Calculations on Zr2PdZn3In2 (P-4m2) (at the lattice parameters of Zr2PdCu3In2) with HSE06 yield a calculated bandgap of 0.00 eV.